Calculated properties

1. TlAlPAs (P3m1): DFT (LDA) ΔHf -0.12 eV/atom
2. Zr6PtPd (Pm-3): DFT-HSE06 ΔHf -0.47 eV/atom
3. CdZrCu4 (F-43m): DFT-r2SCAN ΔHf -0.17 eV/atom
4. BaAu2SnTe4 (I222): rev-vdW-DF2 ΔHf -0.54 eV/atom